First-principles data

Task: estimate the r2SCAN+rVV10 result for a (110)-oriented CdHgS₂ surface in Pna2₁, #33 (CdS-terminated, with CdS beneath and, on the other side, CdS-terminated, with HgS beneath).
Answer: mean surface energy 0.47 J/m² and mean tensile surface stress averaged over directions 0.1 N/m

Task: estimate the r2SCAN result for a (101)-oriented Ca₂OP₂Sr₂ surface in I4/mmm, #139 (CaO-terminated, with Sr beneath and, on the other side, Sr-terminated, with P beneath).
Answer: mean surface energy 0.91 J/m², empty surface states below conduction bottom 0.15 eV and mean tensile surface stress averaged over directions 0.6 N/m

Q: What does r2SCAN give for a (001)-oriented B₂CLaRh₂ surface in I4/mmm, #139 (LaC-terminated, with B beneath and, on the other side, B-terminated, with 2 Rh beneath)?
A: The mean surface energy is 1.83 J/m² and the mean tensile surface stress averaged over directions is 1.6 N/m.

Q: What does r2SCAN give for a (110)-oriented A15 GaV₃ surface (terminated by a half-occupied layer of V, with V beneath and, on the other side, terminated by a half-occupied layer of V, with 2 Ga beneath)?
A: The mean surface energy is 2.46 J/m² and the mean tensile surface stress averaged over directions is 1.5 N/m.